Simulation summary

Ni/Cu(111) (single adatom) was studied in transition-state theory on RPBE with r²SCAN+rVV10's prefactor (remark: the same calculation in r2SCAN+rVV10 missed its lab check on barriers; only a scale, as the barrier is under 3 kT), where its site-to-site jump frequency per path along the easiest direction at 25 °C equals 4.2e+11 s⁻¹, its site-to-site jump frequency per path along the easiest direction at 100 °C equals 5.8e+11 s⁻¹, its site-to-site jump frequency per path along the easiest direction at 250 °C equals 8.5e+11 s⁻¹ and its site-to-site jump frequency per path along the easiest direction at 400 °C equals 1e+12 s⁻¹.